Computed values

r²SCAN run on CsCaHF2 in P4/mmm finished: mean electron effective mass = 0.81 electron masses
r²SCAN run on Sc2YLa in No. 65 finished: interband ε2 (0.5 eV) = 86, interband ε2 (0.75 eV) = 56, interband ε2 (1 eV) = 38, interband ε2 (1.25 eV) = 32, interband ε2 (1.5 eV) = 27, interband ε2 (2 eV) = 18
r²SCAN run on IrCuAsO6 in No. 163 finished: log moment slope with log volume = 0.00, hydrostatic bulk modulus = 139 GPa
r2SCAN+U shifted to the HSE06 gap run on TiMnLaCaO6 in No. 7 finished: refractive index at long wavelengths = 2.23, electronic permittivity = 4.96, refractive index at 589 nm = 2.37, birefringence at long wavelengths = 0.057, birefringence at 589 nm = 0.113, onset of direct absorption at 1 per μm = 2.38 eV
r²SCAN run on FeMg2Na2H8 in No. 55 finished: quadrupole coupling size (Mg) = 4.80 MHz, highest NQR line (Mg) = 1.44 MHz, field gradient Vzz (Fe) = 2.98 ×10²¹ V/m², field gradient's asymmetry (Fe) = 0.39
r²SCAN run on plutonium diselenide in No. 129 finished: nearest neighbours (Se–Se) = 2.92 Å, nearest neighbours (Pu–Se) = 3.01 Å
HSE run on Ba2GaTaO6 in R-3m finished: theoretical band gap = 5.33 eV
r²SCAN run on PtY3N in No. 63 finished: formation energy = -1.29 eV per atom
r2SCAN+U run on Mn3WP6O24 in No. 146 finished: electron density of states mass = 5.0 m_e, effective density of conduction states at 300 K = 2.8e+20 per cm³, distance to the next conduction band of its spin = 0.00 eV, distance to the conduction bottom of the other spin = 0.17 eV, hole mass = 16 m_e, hole density of states mass = 17 m_e
r2SCAN+rVV10 run on AuRhBa2As2 in No. 187 finished: shear modulus = 30.7 GPa, Young's modulus = 80.1 GPa, Poisson ratio = 0.31, density = 7.69 g/cm³, hydrostatic bulk modulus = 66.6 GPa, universal anisotropy index = 0.24
r²SCAN run on RbGe3TaO9 in No. 188 finished: shear modulus = 39.6 GPa, Young's modulus = 101 GPa, Poisson ratio = 0.27, density = 4.73 g/cm³, hydrostatic bulk modulus = 70.3 GPa, universal anisotropy index = 0.26
r2SCAN shifted to the HSE06 gap run on Ca3Co(CN)3 in P63/m finished: refractive index at long wavelengths = 2.61, electronic permittivity = 6.81, refractive index at 589 nm = 3.28, birefringence at long wavelengths = 0.631, birefringence at 589 nm = 1.125, onset of direct absorption at 1 per μm = 2.15 eV
r2SCAN+U run on Mn2InTaO6 in R3 finished: energy above hull = 21 meV/atom, density = 6.99 g/cm³, formation energy with spin-orbit coupling = -2.427 eV/atom
r²SCAN run on Sn3Zn4AgSr2 in No. 115, 119Sn Mössbauer effect finished: mean isomer shift against CaSnO3 or SnO2 = 1.84 mm/s
r²SCAN run on ScAuGa5 in P4/mmm finished: permittivity at 633 nm (ε1) = -8.7, permittivity at 633 nm (ε2) = 27
r²SCAN run on Fe3Sb in No. 225 finished: net magnetic moment = 1.82 μB per atom